{"formula": "orthorhombic RuB2", "case": "silicon substitutional on ruthenium (SiRu), 1/8 substitution", "xc": "r2SCAN+SOC", "density of states within about 0.4 eV of the Fermi energy [states/eV per atom]": 0.242}
{"formula": "HfTiNbPd", "sg": "P4mm", "case": "(110) surface, 6.9 Å film", "xc": "PBEsol", "work function [eV]": 4.3}
{"formula": "orthorhombic SrSnO3", "sg": "Imma", "case": "iridium substitutional on strontium (IrSr), 1/8 substitution", "xc": "PBEsol", "calculated ε(lowest unoccupied) − ε(highest occupied) [eV]": 0.000}
{"formula": "MgMoRh2", "sg": "P4/mmm", "case": "neutral Rh-on-Mo antisite, 32-atom cell, from the pure elements", "xc": "PET-OMat-S (machine-learned potential)", "E_f [eV]": 0.2}
{"formula": "La2Pd4InAl3", "sg": "C222", "case": "neutral Pd vacancy (site 2 of 3), 30-atom cell, from the pure elements", "xc": "SevenNet-l3i5 (machine-learned potential)", "remark": "doubtful: it relaxed to a cell whose proportions differ from the given one's by over 8%", "E_f [eV]": 1.8}
{"formula": "tetragonal Pt7AlGe2", "sg": "I4/mmm", "case": "(100) surface, 4.0 Å thick layer", "xc": "HSE06", "work function [eV]": 5.0}
{"formula": "ordered Sc0.5Al0.5N", "case": "(001) slab, film thickness ~8 Å, {100}-oriented with respect to the parent cubic axes, Ga in place of the outermost Sc", "xc": "HSE06", "calculated lowest direct bandgap [eV]": 2.599}
{"formula": "tetragonal ordered RbLiS0.5Te0.5", "sg": "P4mm", "xc": "PBEsol", "elastic constant C44 [GPa]": 10.95, "VRH Poisson's ratio": 0.251, "polycrystalline longitudinal elastic wave velocity vl [km/s]": 3.421, "shear sound speed (polycrystalline) [km/s]": 1.973, "elastic-constant Debye temperature TD [K]": 217.1}
{"formula": "CrAl2", "case": "(001) slab, thickness t ≈ 12 Å", "xc": "HSEsol", "density of states within about 0.2 eV of the Fermi energy [states/eV per atom]": 0.363, "spin polarisation near the Fermi level [%]": -13.86, "maximum local spin moment [μB]": 3.631}
{"formula": "monoclinic Ga3Al3NAs5", "sg": "Pm", "case": "neutral gallium on the aluminum site (GaAl) (next to 1 N), 24-atom cell, μi = μi(pure element)", "xc": "r2SCAN+D3(BJ)", "E_f [eV]": 0.7}
{"formula": "monoclinic AuGaS2", "sg": "Cc", "xc": "PET-MAD-S 1.6+D3(BJ) (machine-learned potential)", "formation enthalpy [eV atom⁻¹]": -0.6}
{"formula": "beta-cristobalite SiO2", "sg": "I-42d", "case": "sodium substitutional on silicon (NaSi), 1/16 substitution", "experimental value": "undoped SiO2 (phase not stated): band gap = 9.0 eV (300 K)", "xc": "HSE06", "calculated maximum gap around the Fermi energy [eV]": 4.723, "calculated ε(lowest unoccupied) − ε(highest occupied) [eV]": 0.256, "total magnetization of the cell [μB]": 3, "maximum local spin moment [μB]": 0.549}